DFT results

r²SCAN gives a neutral Te-on-Si antisite in Y4SiPTe2 (P2/m) (32-atom cell) a density of states within about 0.4 eV of the Fermi level of 0.318 states/eV per atom.
LDA predicts that substitutional Cl on the Se site (next to 1 Mo and 2 V) in orthorhombic VMoSe4 (Pmma) (6.25% Cl) has a density of states within about 0.4 eV of the Fermi level of 0.540 states/eV per atom, a net spin moment of the cell of 0.000 μB and a largest spin moment on one atom of 0.000 μB.
HSE06 gives a neutral Au vacancy (next to 1 Au, 4 Cu, 4 Sb and 1 Sn) in Au2Cu2SnSb (I4mm) (30-atom cell) a density of states within about 0.4 eV of the Fermi level of 0.284 states/eV per atom.
HSE06+D3(BJ) predicts that trigonal VW3S7Se (P3m1) has a density of states within about 0.4 eV of the Fermi level of 0.059 states/eV per atom, a spin polarisation near the Fermi level of 13.57 % and a largest spin moment on one atom of 1.113 μB.